Simulation summary

Compound & Space group & Functional & Result \\
\hline
tetragonal SrCa$_2$BN$_3$ & No. 123 & HSE06 & calculated band gap 0.9 eV \\
tetragonal SrAu$_2$Bi$_2$ & No. 139 & r2SCAN+rVV10 & states at Fermi level with spin-orbit coupling 0.33 per eV per atom \\
triclinic Zn$_4$Al$_3$ & No. 2 & r2SCAN & bulk modulus 89 GPa \\
tetragonal SrZn$_2$AlSn & No. 107 & r2SCAN & mean Bader charge (Sr) 1.36 e; mean Bader charge (Zn) -0.46 e; mean Bader charge (Al) 0.65 e; mean Bader charge (Sn) -1.09 e \\